Computed values

Crystal & Space group & Case & Functional & Remark & Result \\
\hline
single gas-phase pair of neutral Xe and Re atoms & - & CM-frame energies, classical scattering off the repulsive wall of the lowest electronic state found & scalar-relativistic Hartree-Fock & not checked against measurements & diffusion cross section at 100 eV 6.11 Å²; diffusion cross section at 300 eV 3.89 Å²; diffusion cross section at 1000 eV 2.20 Å²; diffusion cross section at 3000 eV 1.23 Å² \\
rhombohedral MoS2 & - & Sb dopant on a S site (Sb_S), Wyckoff 3a site with 3 Mo neighbours, mean distance 2.40 Å, chemical potentials set to the elemental phases & HSE & not checked against measurements & formation energy with the Fermi level at midgap 1.87 eV; lowest-formation-energy charge state at midgap -1 e; formation energy E_f of the defect with charge -1 for a Fermi level at the top of the valence band 2.54 eV \\
zinc blende GaAs & F-43m, No. 216 & Sn dopant on a Ga site (Sn_Ga), charge +1, atom: As with 3 Ga at 2.47 Å and 1 Sn at 2.60 Å, 2.6 Å from the defect & r²SCAN & - & net Bader charge on As in the ground state -0.66 e; As Bader charge variation ΔQ with respect to the perfect lattice 0.01 e \\
decomposition of surface-bound SiH4 to surface-bound SiH3 and hydrogen adatom on Mo(111) & - & - & rev-vdW-DF2 & this method missed its lab check; it probably has a faster way to split; no saddle was found on the path & E_max(proposed path) − E(adsorbed reactant) 0.00 eV; highest energy on the proposed pathway, relative to the vapor-phase reactant -1.35 eV \\
glassy InGaZnO4 & - & O atom (neighbours Ga at 1.96 Å (which has 4 O), Ga at 2.00 Å (4 O), Ga at 2.02 Å (5 O), In at 2.17 Å (5 O); 2.41 Å from the defect) at an O vacancy (charge +2; the missing O was bonded to 1 In, 2 Ga and 1 Zn; nearest metals In at 2.3 Å, Zn at 2.3 Å, Ga at 2.4 Å, Ga at 2.7 Å and Ga at 2.9 Å), convolved with a 1 eV broadening function, energies calibrated on the observed peak of ZnO & r²SCAN with half a core hole & not checked against measurements; a learned potential made the glass; includes a lasting rearrangement of the glass & X-ray absorption cross-section σ at O K-edge peak 1 of 3 1.34 Mb; O K-edge XANES peak height (absolute cross section, 2nd of 3 peaks) 1.12 Mb; oxygen K-edge X-ray absorption cross section at peak 3 of 3 0.52 Mb \\
zero-bias junction of FE HfO2(001) (Pca2_1) with W-terminated WN(0001) on both sides & - & 8 cation planes thick, NiAs-type WN strained to fit the film, abrupt single-domain model, polarization counted from cubic fluorite, at the interface that the polarization points toward & r²SCAN+rVV10 & not checked against measurements; the electrode is strained by up to 6.7% & areal density of O(film)–W(electrode) contacts 7.6 per nm²; shortest distance from a film oxygen atom to an electrode tungsten atom 1.98 Å; interatomic distance averaged over O(film)···W(electrode) contacts 2.03 Å; areal density of Hf(film)–W(electrode) contacts 29.3 per nm²; shortest distance from a film hafnium atom to an electrode tungsten atom 2.81 Å; interatomic distance averaged over Hf(film)···W(electrode) contacts 3.29 Å \\
ZrAs2 & Pnma, No. 62 & after r2SCAN structural relaxation, unit cell with b < a < c & HSE & - & ballistic conductance per unit area across the (001) plane 0.0524 ×10¹⁵ S/m²; ballistic conductance per unit area across the (100) plane 0.120 ×10¹⁵ S/m²; ballistic conductance per unit area across the (010) plane 0.0823 ×10¹⁵ S/m²; ballistic conductance per unit area across the (110) plane 0.0976 ×10¹⁵ S/m²; ballistic conductance per unit area across the (101) plane 0.104 ×10¹⁵ S/m²; ballistic conductance per unit area across the (011) plane 0.0808 ×10¹⁵ S/m² \\
a 6-atom Cu cluster on bare β-Mo2N(001) & - & lowest form found, unreacted with the surface & GGA-PBEsol & the same calculation in r2SCAN+rVV10 missed its lab check; the flat form isn't level & energy per atom to break the cluster up completely into isolated adatoms on the surface 0.10 eV; binding energy of one atom to the rest of the adsorbed cluster, relative to an isolated adatom (positive if bound) 0.02 eV; per-atom energy with the bulk metal as zero 0.35 eV; mean adsorption energy per atom relative to free atoms (positive = exothermic) 3.73 eV; E_4 + E_2 − EN (adsorbed clusters, N the total number of atoms) 0.92 eV; E_3 + E_3 − EN (adsorbed clusters, N the total number of atoms) 0.63 eV \\
Te(SiMe3)2 adsorbed on hydroxylated α-Al2O3(0001), with 15.3 bridging OH per nm² & - & molecular adsorption, coverage 0.73 nm⁻² & ωB97M-V//r²SCAN+rVV10 & not checked against measurements & ΔE_ads (negative means binding) -0.97 eV \\
SiOCH model surface of methylated a-SiO2 (2.8 Si-CH3/nm², 1.4 OH/nm²) & - & reaction O-H* + Ru(EtCp)2 → O-Ru(EtCp)* + EtCpH (Ru(EtCp)2 = bis(ethylcyclopentadienyl)ruthenium) at a full inhibitor layer of (tert-butyl)(dimethylamino)dimethylsilane (bound by SiMe2(tBu)(NMe2) + H* → SiC6H15* + C2H7N; 0.7 per nm²), 1.45 nm² supercell, gas pressure 10 Pa & transition-state theory on r²SCAN+rVV10 & not checked against measurements; one patch of a glass that a learned potential made; the slab may have a lower form; with estimated vibrations & decadic logarithm of the rate constant for release of the gaseous product from the surface in s⁻¹ at 250 °C 6.1; decadic logarithm of the reaction probability per incident molecule at 250 °C -23.4 \\
bare Ru(0001) & - & reaction Ti(NMe2)4 → Ti(NMe2)3* + NMe2* (Ti(NMe2)4 = tetrakis(dimethylamido)titanium) at a full inhibitor layer of bis(dimethylamino)dimethylsilane (bound by SiMe2(NMe2)2 → SiC6H17N2* + ½ H2; 1.9 per nm²), 1.57 nm² cell, gas at 10 Pa & transition-state theory on rev-vdW-DF2//r²SCAN+rVV10 & not checked against measurements; a structure isn't fully relaxed; from a constrained structure, not a true saddle; the final products' energy is unknown; the inhibitors move aside, over an unknown barrier; with estimated vibrations & log10 of the site-normalised net rate (s⁻¹) at 150 °C, parallel reactions not considered -33.2; log10 of the site-normalised net rate (s⁻¹) at 250 °C, parallel reactions not considered -28.1; log10 of the site-normalised net rate (s⁻¹) at 350 °C, parallel reactions not considered -24.7 \\
clean α-MoO3(010) & - & ligand transfer O* + MoF6 → O-MoF5* + F*, which hands F to a top Mo atom (originally bonded to 6 O), A = 1.29 nm² per surface cell & r²SCAN+rVV10 & the slab may be too thin & ZPE correction to the activation energy from the adsorbed state 0.01 eV; zero-point vibrational energy correction to the TS energy, with separated reactants as the zero of energy 0.03 eV; ZPE correction to the adsorption energy before reaction 0.02 eV; ZPE(product) − ZPE(separated reactants) 0.03 eV \\
bare W(110) & - & surface W atom (bonded to 10 W, and to O of the adsorbate; level with the adsorbate-free surface's top heavy atom; one of 6 alike) beside reacted RuO4 (split into Ru (on W) and 4 × O (on W)), coverage 0.88 per nm² & r²SCAN+rVV10 & other products may be lower & min. W-W bond distance 2.63 Å; d_max(W–W) 3.19 Å; W(surface)-O(adsorbate) bond distance 2.01 Å \\
solid C14H42Si7 (SMILES C[Si](C)(C)[Si]1([Si](C)(C)C)[Si](C)(C)[Si](C)(C)[Si](C)(C)[Si]1(C)C) & - & crystallizing as discrete molecules in C2, with Z = 2 for the primitive cell & PBE0-D4//rev-vdW-DF2 & the same calculation in rev-vdW-DF2 missed its lab check on differences between like compounds & magnitude of the static lattice energy (vibrations neglected) 102.2 kJ/mol; molar enthalpy of sublimation at T = 298 K, taken as the electronic sublimation energy minus 2RT 97.3 kJ/mol; van der Waals (D4) contribution to the static-lattice sublimation energy 125.6 kJ/mol \\
substitutional nitrogen impurity (N_O) in amorphous In-Ga-Zn-O of composition In:Ga:Zn = 5:1:6 & - & averaged over sites & HSE06 (relaxed in HSE06) & a learned potential made the glass; not checked against measurements, and a related check on crystals missed & trap depth Ec − Et (+1/0) 0.50 eV; trap depth Ec − Et (0/−1) 0.54 eV; trap level Et − Ev (+1/−1) 1.69 eV; trap level Et − Ev (+1/0) 1.71 eV; trap level Et − Ev (0/−1) 1.67 eV \\
C2H4 adsorbed on bare AlN(10-10) & - & coverage 1.08 per nm², intact & rev-vdW-DF2//r²SCAN+rVV10 & not checked against measurements & ΔE_ads (negative means binding) -1.57 eV \\
clean SnO2(110) (rutile) & - & ligand transfer O* + SOCl2 → O-SOCl* + Cl*, which hands Cl to a top Sn atom (originally bonded to 5 O), A = 1.29 nm² per surface cell & transition-state theory on r²SCAN+rVV10 & not checked against measurements; a barrierless path may exist; a lower path may exist; sensitive to the slab's thickness & common logarithm of the elementary-step rate constant in s⁻¹ at 150 °C, referenced to the adsorbed state 11.9; common logarithm of the elementary-step rate constant in s⁻¹ at 250 °C, referenced to the adsorbed state 12.0; common logarithm of the elementary-step rate constant in s⁻¹ at 350 °C, referenced to the adsorbed state 12.1 \\
penetration of atomic oxygen into the silicon-terminated (111) surface of CoSi2 & - & 2.0 × 10¹⁴ O atoms/cm², from the preferred adsorption site to the preferred site up to 2.58 Å below the surface & BEEF-vdW on rescaled rev-vdW-DF2 geometries & not checked against measurements; the thin clean slab is slightly more stable with its upper planes slid & Ea (overall, without ZPE) 2.13 eV \\
SiICH3 on Si-terminated tetragonal MoSi2(112) & - & - & optB88-vdW//rev-vdW-DF2 & the same calculation in rev-vdW-DF2 missed its lab check & ΔEf [CH4(g)/SiH4(g)/HI(g)/H2(g) reference] -1.43 eV \\
gas-phase reaction Si(NMe2)3(OMe) → Si(NMe2)2(OMe) + NMe2 & - & - & a collision-limit estimate on ωB97M(2)//PBE0-D3(BJ) & not checked against measurements & upper-bound log10 k(p→∞) at 200 °C, with k in s⁻¹ -26.2; upper-bound log10 k(p→∞) at 300 °C, with k in s⁻¹ -18.1; upper-bound log10 k(p→∞) at 400 °C, with k in s⁻¹ -12.4 \\
hydrogen loss from adsorbed HCHO (HCHO* → HCO* + H*) on the Ir(111) slab carrying 1.9 preadsorbed C5H4Me groups per nm² & - & lateral cell area: 1.61 nm² & optB88-vdW//rev-vdW-DF2 & not checked against measurements & energy change of the surface reaction, each species adsorbed on its own -0.53 eV \\
Mo5Si3 & I4/mcm, No. 140 & anti-site disordering, long-range atomic order 0.76, ordered limit 1, random limit 0 & GGA-PBEsol & - & typical Si–Si nearest-neighbor distance 2.49 Å; typical dNN(Si→Mo) 2.51 Å; typical Mo–Mo nearest-neighbor distance 2.63 Å \\
monoclinic ZrO2 & - & O–H complex (O_i–H_i), charge -1, atom: O with 3 Zr at 2.09 to 2.14 Å and 3 O at 2.32 to 2.63 Å, 2.3 Å from the defect & HSE06 ΔSCF on r²SCAN geometries & such values missed their lab check & O 1s BE shift referenced to the same crystallographic site in the pristine host -0.66 eV; O 1s core-level binding energy shift relative to the average over O sites in the perfect crystal -0.91 eV \\
F on O's site in amorphous In-Ga-Zn oxide (In:Ga:Zn = 2:1:3) & - & charge -1, as a fluoride ion, with two electrons trapped near it, with F bonded to Zn at 1.98 Å, Zn at 2.05 Å, Zn at 2.25 Å & r²SCAN & a learned potential made the glass; in a larger cell the conduction band may take its electrons & highest defect-mode frequency in the harmonic, fixed-host approximation 354 1/cm; atoms-in-molecules (AIM) charge on that fluorine atom -0.79 e \\
hydroxyl-terminated wurtzite-type ZnO(10-10) with 3.0 terminal and 3.0 bridged OH per nm² plus 3.0 coadsorbed H2O per nm² & - & band of the wag of OH2 bonded to Zn (mixed with the rock of OH2 bonded to Zn; 4 modes per cell), A_cell = 1.3 nm² & r²SCAN+rVV10 & - & participation of the named motion in the band 58 % \\
anatase phase of TiO2 & - & (001) film clamped to the lattice of SrRuO3, space group P41212, the ideal anatase cell's axes a ≤ b, single domain at 0 K and fixed strain & r²SCAN+rVV10 with PBEsol's Born charges and ε∞ & this method missed its lab check & mean static dielectric constant ε0 61.9; out-of-plane static κ 51.9; static dielectric tensor component εaa 66.8; static dielectric tensor component εbb 66.8; static k value in the c direction 51.9 \\
the gas-phase ligand exchange MoO2I2 + AlH(CH3)2 → MoH(O)2I + Al(CH3)2I & - & - & ωB97M-V//ωB97X-D3(BJ) & not checked against measurements & enthalpy of reaction at 298 K -35.9 kJ/mol; Gibbs free energy change for the reaction at 100 °C and 1 bar -40.2 kJ/mol; Gibbs free energy change for the reaction at 200 °C and 1 bar -41.5 kJ/mol; Gibbs free energy change for the reaction at 300 °C and 1 bar -42.8 kJ/mol; Gibbs free energy change for the reaction at 400 °C and 1 bar -44.2 kJ/mol \\
bixbyite In2O3 & - & Ni at an interstitial site (Ni_i) & HSE & this charge state isn't settled & dNN(Ni–O) at q = +3 1.89 Å; dNN(Ni–O) at q = +2 2.08 Å \\
amorphous InGaO_x (In/Ga = 3/1) & - & O atom (bonded to 4 In at 2.07 to 2.60 Å), quenched, defect-free, sample ID 1 & r²SCAN & such values missed their lab check; a learned potential made the glass & oxygen-17 quadrupolar coupling C_Q 4.01 MHz; electric-field-gradient (EFG) asymmetry η 0.19 \\
HfZrO4 & Pc & Al on Hf's site next to a vacancy of O, polar orthorhombic phase, Hf and Zr in alternate (001) planes, charge +2, spin 1/2, on the O site with 2 Hf and 2 Zr at a mean 2.19 Å, about C1 symmetry, nucleus: Al with 6 O at 1.91 to 1.96 Å, part of the defect, 1.94 Å from the atom with the most spin & HSE & - & ²⁷Al quadrupolar coupling constant 2.99 MHz; EFG asymmetry (Vxx − Vyy)/Vzz 0.21; Voronoi atomic spin population ρ -0.009 electrons; integrated s spin density inside the atomic PAW sphere -0.003 electrons; p-orbital spin population in the atom's PAW sphere -0.004 electrons; d-orbital spin population in the atom's PAW sphere -0.001 electrons \\
wurtzite GaN & - & vacancy–Mg complex (V_N–Mg_Ga), charge +2, atom: N with 3 Ga at 1.90 to 1.94 Å and 1 Mg at 1.97 Å, 2.0 Å from the defect & r²SCAN ΔSCF & such values missed their lab check & change in nitrogen 1s binding energy from its perfect-crystal value 0.15 eV; initial-state term of ΔEB(N 1s) (defective minus perfect crystal) 0.08 eV; final-state term of the N 1s CLS (referenced to the defect-free bulk) 0.07 eV \\
Si(100)-2×1 saturated with one OH and one H per dimer (OH groups aligned on one side of the row) & - & band of the rock of CH3 bonded to C (mixed with the rock of CH3 bonded to N; C-C stretch of CH3 bonded to C; the highest in wavenumber of 3 such; 4 modes per cell) at the reacting site after the step O-H* + Hf(NEtMe)4 → O-Hf(NEtMe)3* + HNEtMe, A_cell = 1.2 nm² & GGA-PBEsol & the product may have lower forms & harmonic band position averaged over modes with intensities as weights 1053 1/cm \\